Calculated properties

At the DFT-r2SCAN level, kesterite Cu2MgSnSe4 shows a mean on site force constant (Cu) of 58 N/m, a mean on site force constant (Mg) of 96 N/m, a mean on site force constant (Sn) of 171 N/m and a mean on site force constant (Se) of 123 N/m.
At the r²SCAN+rVV10 level, Ba3ThSe7 (Imm2, No. 44) shows a rms displacement at 298 K (Se, a) of 0.111 Å, a rms displacement at 298 K (Se, b) of 0.112 Å and a rms displacement at 298 K (Se, c) of 0.115 Å.
At the r²SCAN+rVV10 and r²SCAN level, NiS6F2 (C2/m, No. 12) shows a strongest infrared line of 627 cm-1, a strongest infrared line's intensity of 387 km/mol, a total infrared intensity of 694 km/mol and a highest polar longitudinal frequency of 647 cm-1.
At the DFT-r2SCAN level, chalcopyrite ZnGeP2 (I-42d) (remark: signs depend on the cell's orientation) shows a piezoelectric strain coefficient (d14) of -0.7 pC/N and a piezoelectric strain coefficient (d36) of -1.4 pC/N.
At the r²SCAN+rVV10 level, Ba2ZnSb2 (Cmc21, No. 36) shows a highest phonon frequency of 163 cm-1, a highest longitudinal phonon frequency at gamma of 163 cm-1, a mean phonon frequency of 94 cm-1, a Debye temperature of the mean phonon frequency of 180 K, a widest phonon gap of 0 cm-1 and a zero point energy of 17.5 meV/atom.
At the DFT-HSE06 level, KMgCl3 (P4/mbm, No. 127) shows an electronic permittivity of 2.65, a refractive index of 1.63, a birefringence of 0.004, a reflectance below the gap of 0.057 and an electronic polarisability of 10.2 Å³ per formula unit.
At the r²SCAN + spin-orbit coupling level, valence-band holes in BiP5 (P21/m, No. 11) (remark: The undoped crystal's own electrons and holes change the coefficient by 10 μV/K or more up to 10²⁰ per cm³ at 300 K, up to 10²⁰ at 600 K and up to 10²⁰ at 900 K, and the second set's often at heavier doping and lower temperature too. Those values, of which some even have their sign reversed, hang on the overlap, and on giving electrons and holes the same relaxation time. r2SCAN can close a real gap. HSE06 gives these bands no gap) shows a Seebeck coefficient at 900 K (doping 1e+18 per cm³) of -3 μV/K, a Seebeck coefficient at 900 K (doping 1e+19 per cm³) of -2 μV/K, a Seebeck coefficient at 900 K (doping 1e+20 per cm³) of 14 μV/K and a Seebeck coefficient at 900 K (doping 1e+21 per cm³) of 53 μV/K.
At the HSE06 + spin-orbit coupling level, electron carriers in IrP2 (P21/c, No. 14) shows a Seebeck coefficient at 900 K (doping 1e+18 per cm³) of -615 μV/K, a Seebeck coefficient at 900 K (doping 1e+19 per cm³) of -438 μV/K, a Seebeck coefficient at 900 K (doping 1e+20 per cm³) of -246 μV/K and a Seebeck coefficient at 900 K (doping 1e+21 per cm³) of -101 μV/K.
At the r²SCAN+rVV10 level, Rb2TlBi (P21/m) (at 300 K) shows a median free path (heat carriers) of 18 nm, a median speed (heat carriers) of 1.1 km/s and a median lifetime (heat carriers) of 14 ps.
According to r²SCAN + spin-orbit coupling, AgCuCdGeSe4 (I-4) (remark: The undoped crystal's own electrons and holes change the coefficient by 10 μV/K or more up to 10¹⁸ per cm³ at 300 K, up to 10¹⁹ at 600 K and up to 10²⁰ at 900 K, and the second set's often at heavier doping and lower temperature too. Those values, of which some even have their sign reversed, hang on the gap, and on giving electrons and holes the same relaxation time. r2SCAN usually makes a gap too narrow. HSE06 gives these bands a gap of 0.76 eV) has a undoped Seebeck coefficient (a, 300 K) of -175 μV/K, a undoped Seebeck coefficient (a, 600 K) of -101 μV/K, a undoped Seebeck coefficient (a, 900 K) of -78 μV/K, a undoped Seebeck coefficient (c, 300 K) of -180 μV/K, a undoped Seebeck coefficient (c, 600 K) of -108 μV/K and a undoped Seebeck coefficient (c, 900 K) of -86 μV/K.
At the r²SCAN+U level, MgNiF4 (I41md, No. 109) (at a temperature of 300 K) shows a lattice thermal conductivity within one 100 nm grain (a) of 9.0 W/(m K), a lattice thermal conductivity within one 100 nm grain (b) of 9.0 W/(m K) and a lattice thermal conductivity within one 100 nm grain (c) of 12 W/(m K).
According to r²SCAN+U, Sr9Ni7O21 (R-3c, No. 167) has a rms displacement along one axis at 0 K (Sr) of 0.039 Å, a rms displacement along one axis at 0 K (Ni) of 0.038 Å and a rms displacement along one axis at 0 K (O) of 0.057 Å.
At the PBEsol + spin-orbit coupling level, BaPdSb2 (Cmcm) shows a plasma energy of 3.4 eV, a root mean square Fermi speed of 0.63 ×10⁶ m/s, a coupling weighted logarithmic mean phonon energy of 8.9 meV, a coupling weighted root mean square phonon energy of 11 meV, a lambda times mean square phonon energy of 45 meV² and a phonon energy below which half of lambda lies of 8.7 meV.
At the DFT-r2SCAN level, changchengite (BiIrS) shows an electronic permittivity of 19.4, an ionic permittivity of 6.42, a refractive index of 4.40, a birefringence of 0.000, a reflectance below the gap of 0.397 and an electronic polarisability of 12.1 Å³ per formula unit.
According to r²SCAN+rVV10, Gd2Cl3 (C2/m, No. 12) has a vibrational free energy (50 K) of 27 meV/atom, a vibrational free energy (100 K) of 22 meV/atom, a vibrational free energy (200 K) of 0.0 meV/atom, a vibrational free energy (298 K) of -33 meV/atom, a vibrational free energy (600 K) of -177 meV/atom and a vibrational free energy (1000 K) of -428 meV/atom.
At the r²SCAN + spin-orbit coupling level, electron carriers in trigonal K3NaCr2O8 (remark: The electrons are so heavy that they may hop rather than move in bands, which the calculation assumes) shows a Seebeck coefficient at 900 K (doping 1e+18 per cm³) of -857 μV/K, a Seebeck coefficient at 900 K (doping 1e+19 per cm³) of -659 μV/K, a Seebeck coefficient at 900 K (doping 1e+20 per cm³) of -460 μV/K and a Seebeck coefficient at 900 K (doping 1e+21 per cm³) of -262 μV/K.
At the r²SCAN+rVV10 level, Ca2BiF (P21/c, No. 14) (at a temperature of 300 K) shows a lattice thermal conductivity (a) of 1.6 W/(m K), a lattice thermal conductivity (b) of 1.7 W/(m K) and a lattice thermal conductivity (c) of 1.4 W/(m K).
According to DFT-r2SCAN, La2Bi7O14 (P1, No. 1) has a magnetic moment of 0.00 μB/atom.
At the r²SCAN+U level, ZnCoAl4O8 (F-43m, No. 216) shows a rms displacement along one axis at 298 K (Zn) of 0.064 Å, a rms displacement along one axis at 298 K (Co) of 0.062 Å, a rms displacement along one axis at 298 K (Al) of 0.058 Å and a rms displacement along one axis at 298 K (O) of 0.062 Å.
At the DFT-r2SCAN level, BaMnPF (P4/nmm) (at 300 K) shows a lattice thermal conductivity (a) of 8.6 W/(m K), a lattice thermal conductivity (b) of 8.6 W/(m K) and a lattice thermal conductivity (c) of 4.6 W/(m K).
According to r²SCAN+U, V2OF4 (C2/c) (at 600 K) has a lattice thermal conductivity (a) of 3.9 W/(m K), a lattice thermal conductivity (b) of 3.8 W/(m K) and a lattice thermal conductivity (c) of 5.0 W/(m K).
According to r²SCAN+rVV10, CsP7 (Pbcm, No. 57) (at a temperature of 600 K) has a frequency below which heat is carried in 100 nm grains (50%) of 114 cm-1 and a frequency below which heat is carried in 100 nm grains (90%) of 266 cm-1.
According to r²SCAN and r²SCAN+rVV10, ScSbSe3 (R3m, No. 160) has a largest Pockels coefficient of 18.8 pm/V, a largest n3r of 849 pm/V and a largest n3r over the permittivity along the field of 40.6 pm/V.
According to r²SCAN+rVV10, matlockite-type BaIF (P4/nmm) (at 600 K) has a frequency below which heat is carried (50%) of 48 cm-1 and a frequency below which heat is carried (90%) of 91 cm-1.
According to DFT-r2SCAN, BaPr2PdO5 (P4/mbm, No. 127) has a formation energy of -2.83 eV/atom.
According to HSE06 + spin-orbit coupling, β-SnS has a undoped conductivity over relaxation time (300 K) of 4e-05 ×10¹⁸ per Ω m s, a undoped conductivity over relaxation time (600 K) of 0.022 ×10¹⁸ per Ω m s and a undoped conductivity over relaxation time (900 K) of 0.24 ×10¹⁸ per Ω m s.
According to DFT-r2SCAN, MnInCrS4 (Imma, No. 74) has a mean phonon frequency (Mn) of 164 cm-1, a mean phonon frequency (In) of 123 cm-1, a mean phonon frequency (Cr) of 224 cm-1 and a mean phonon frequency (S) of 254 cm-1.
According to r²SCAN+rVV10, BaCa5Te6 (C2/m, No. 12) (at a temperature of 600 K) has a median free path (heat carriers) of 23 nm, a median speed (heat carriers) of 1.9 km/s and a median lifetime (heat carriers) of 11 ps.
According to r²SCAN+rVV10, NaInNpBr6 (P-31c, No. 163) (remark: has imaginary modes; without LO-TO splitting) has a highest zone-center phonon of 202 cm-1.
According to DFT-r2SCAN, GeSiON2 (Cm, No. 8) (remark: signs depend on the cell's orientation) has an ions' part of the Pockels coefficient (r13) of 0.69 pm/V, an ions' part of the Pockels coefficient (r33) of -0.01 pm/V, an ions' part of the Pockels coefficient (r51) of 0.21 pm/V, an ions' part of the Pockels coefficient (r11) of 0.00 pm/V, an ions' part of the Pockels coefficient (r23) of -0.10 pm/V and an ions' part of the Pockels coefficient (r42) of -0.04 pm/V.
At the HSE06 + spin-orbit coupling level, electron carriers in Na2O2 (P-62m, No. 189) shows a Seebeck coefficient at 600 K (doping 1e+18 per cm³) of -554 μV/K, a Seebeck coefficient at 600 K (doping 1e+19 per cm³) of -357 μV/K, a Seebeck coefficient at 600 K (doping 1e+20 per cm³) of -173 μV/K and a Seebeck coefficient at 600 K (doping 1e+21 per cm³) of -54 μV/K.
According to r²SCAN + spin-orbit coupling, Cu3VTeS3 (R3m) (remark: The undoped crystal's own electrons and holes change the coefficient by 10 μV/K or more up to 10¹⁸ per cm³ at 900 K, and the second set's often at heavier doping and lower temperature too. Those values hang on the gap, and on giving electrons and holes the same relaxation time. r2SCAN usually makes a gap too narrow. HSE06 gives these bands a gap of 1.56 eV) has a undoped conductivity over relaxation time (a, 600 K) of 0.0017 ×10¹⁸ per Ω m s, a undoped conductivity over relaxation time (a, 900 K) of 0.058 ×10¹⁸ per Ω m s, a undoped conductivity over relaxation time (c, 600 K) of 0.0019 ×10¹⁸ per Ω m s and a undoped conductivity over relaxation time (c, 900 K) of 0.060 ×10¹⁸ per Ω m s.